DFT results

MgLi2Sn (Fm-3m) was studied in PET-OMat-S (machine-learned potential), where its lowest ω_opt(Γ) (< 0 if imaginary) equals 132.2 1/cm.
Mg2GaVP4 (I-4) (+2% biaxial strain in the (100) plane) was studied in DFT-r2SCAN, where its lowest ω_opt(Γ) (< 0 if imaginary) equals 98.74 1/cm.
Within SevenNet-l3i5 (machine-learned potential), PbGeSiS6 (P2) is found to have a lowest ω_opt(Γ) (< 0 if imaginary) of -60.38 1/cm.
Within EAM (force field), ZrTa (P-3m1) (remark: doubtful: it relaxed to a cell whose proportions differ from the given one's by over 8%) is found to have a lowest ω_opt(Γ) (< 0 if imaginary) of 46.05 1/cm.
Within PBE+D3(BJ), SnPtS4 (P2/m) ((001) in-plane biaxial strain of -0.75%) is found to have a lowest ω_opt(Γ) (< 0 if imaginary) of 101.2 1/cm.
CTi2O6 (C222) was studied in SevenNet-0 (machine-learned potential), where its lowest ω_opt(Γ) (< 0 if imaginary) equals 21.91 1/cm.
Within PET-OMat-S (machine-learned potential), RuCoPdSi6 (Imm2) is found to have a lowest ω_opt(Γ) (< 0 if imaginary) of 88.77 1/cm.
Within SevenNet-0 (machine-learned potential), magnesium molybdate (Cmcm) is found to have a lowest ω_opt(Γ) (< 0 if imaginary) of 100.8 1/cm.